Calculated properties

Compound & Case & Theory & Remark & Result \\
\hline
Ir(CH2CHCHCH2)Cp/H₂O₂ thermal ALD process for Ir on Ir(111) & doses: 10 Pa for 2 s then 100 Pa for 10 s, with 5 s purges & a mean-field microkinetic model on optB88-vdW//rev-vdW-DF2 (worse than guessing on published processes) & this model missed its lab check; the model has no sink for the precursor's carbon, so any that stays limits growth; no growth of Ir; that may be false, as this functional puts deposition too far uphill; the outcome rests on a by-product's vapour pressure, which is very unsure & net Ir atom uptake per ALD cycle at 400 °C 0.099 atoms/nm² \\
thermal atomic layer deposition of IrSi on the silicon-terminated (011) surface of IrSi (lattice parameters b < a < c) from Ir(Me-amd)(CO)₂ followed by Si₃H₈ & doses: 10 Pa for 2 s then 100 Pa for 10 s, with 5 s purges, Me-amd: N,N'-dimethylacetamidinate & a mean-field microkinetic model on rev-vdW-DF2 (worse than guessing on published processes) & this model missed its lab check; growth from the precursor alone may be false; the precursor already loosens a ligand as it lands; the model has no sink for the precursor's carbon, so any that stays limits growth; no growth of IrSi, with solid SiC favoured; that may be false, as this functional puts deposition too far uphill & net Ir atom uptake per ALD cycle at 200 °C 0.080 atoms/nm²; net Si atom uptake per ALD cycle at 200 °C 0.13 atoms/nm² \\